Computed values

Compound  Symmetry  System  Method  Remark  Resonant phonon-scattering frequency [THz]
c-BN  -  substitutional Mg on the B site (Mg$_{\mathrm{B}}$), charge state -1  HSE06 (partly with r2SCAN force constants) + T-matrix  not checked against measurements; the defect's scattering is probably a little low; a weak resonance can come from the cell's size  9.3
3C-SiC  F-43m, cubic  substitutional Zr on the Si site (Zr$_{\mathrm{Si}}$), neutral charge state  PBEsol (partly with r2SCAN force constants) + T-matrix  not checked against measurements; from a small supercell, whose images affect the defect strongly  4.4
cubic BAs  F-43m  Sn on As's site, charge -1  HSE06 (partly with r2SCAN force constants) + T-matrix  not checked against measurements  4.0
C  Fd-3m  Na on C's site, neutral, 3 unpaired electrons  HSE06 (partly with r2SCAN force constants) + T-matrix  not checked against measurements; leaves out scattering by the defect's spin or reorientation; from a small supercell, whose images affect the defect strongly; rough, as an atom is too loosely held to be harmonic  2.4
α-Ge  -  Cu interstitial defect (Cu$_{\mathrm{i}}$), charge state +1  HSE06 (partly with r2SCAN force constants) + T-matrix  not checked against measurements; rough, as an atom is too loosely held to be harmonic; rough, as it relaxed to another structure than r2SCAN's; that move may be an artifact of one k-point  1.4
alpha-Al$_{2}$O$_{3}$  -  substitutional Zr on the Al site (Zr$_{\mathrm{Al}}$), charge state +1  PBEsol (partly with r2SCAN force constants) + T-matrix  not checked against measurements; the defect's scattering is probably a little low; a weak resonance can come from the cell's size  4.1
wurtzite BeO  P63mc  Sb on Be's site, charge +1  PBEsol (partly with r2SCAN force constants) + T-matrix  not checked against measurements; the defect's scattering is probably a little low; a weak resonance can come from the cell's size  1.9
wurtzite AlN  P63mc  interstitial O, charge +1, 1 unpaired electron  r2SCAN + T-matrix  not checked against measurements; the defect's scattering is probably a little low; a weak resonance can come from the cell's size; leaves out scattering by the defect's spin or reorientation  5.7
cubic MgO  Fm-3m, cubic  Cu interstitial defect (Cu$_{\mathrm{i}}$), charge state +1  r2SCAN + T-matrix  not checked against measurements; the defect's scattering is probably a little low; a weak resonance can come from the cell's size; rough, as an atom is too loosely held to be harmonic  1.1
zinc-blende AlAs  F-43m  Ta on Al's site, neutral, 2 unpaired electrons  PBEsol (partly with r2SCAN force constants) + T-matrix  not checked against measurements; leaves out scattering by the defect's spin or reorientation  1.6
zinc-blende GeSi  F-43m  Mg on Si's site, ordered model, charge -2  HSE06 (partly with r2SCAN force constants) + T-matrix  not checked against measurements; the change in the bonds probably reaches beyond the atoms calculated; the real, disordered material conducts heat much less well  2.3
ZB GaAs  -  substitutional C on the Ga site (C$_{\mathrm{Ga}}$), charge state +1  PBEsol (partly with r2SCAN force constants) + T-matrix  not checked against measurements; the defect's scattering is probably a little low; a weak resonance can come from the cell's size  3.5
hexagonal GaN  -  substitutional Sb on the Ga site (Sb$_{\mathrm{Ga}}$), neutral charge state  r2SCAN + T-matrix  not checked against measurements  2.5
β-Si$_{3}$N$_{4}$  P6$_{3}$/m, hexagonal  substitutional Mn on the Si site (Mn$_{\mathrm{Si}}$), -2 charge state with 5 unpaired e⁻  r2SCAN + T-matrix  not checked against measurements; the defect's scattering is probably a little low; a weak resonance can come from the cell's size; leaves out scattering by the defect's spin or reorientation; this method makes the pure crystal's conductivity far too high  4.8
zinc-blende InP  F-43m  interstitial Cu, charge +1  HSE06 (partly with r2SCAN force constants) + T-matrix  not checked against measurements; the defect's scattering is probably a little low; a weak resonance can come from the cell's size; rough, as it relaxed to another structure than r2SCAN's; that move may be an artifact of one k-point  1.4
3C-GaP  -  substitutional Y on the Ga site (Y$_{\mathrm{Ga}}$), neutral charge state  PBEsol (partly with r2SCAN force constants) + T-matrix  not checked against measurements; from a small supercell, whose images affect the defect strongly  1.7
zinc-blende BP  -  substitutional Ti on the B site (Ti$_{\mathrm{B}}$), defect charge +1, Ti relaxes away from the ideal site  PBEsol (partly with r2SCAN force constants) + T-matrix  not checked against measurements; from a small supercell, whose images affect the defect strongly  4.8
Si-I  -  C interstitial defect (C$_{\mathrm{i}}$), defect charge +1, spin magnetic moment 1 μ$_{B}$  HSE06 (partly with r2SCAN force constants) + T-matrix  not checked against measurements; leaves out scattering by the defect's spin or reorientation; from a small supercell, whose images affect the defect strongly  2.5
zinc-blende AlP  -  substitutional Sb on the Al site (Sb$_{\mathrm{Al}}$), charge state +2  r2SCAN + T-matrix  not checked against measurements; the defect's scattering is probably a little low; a weak resonance can come from the cell's size  2.7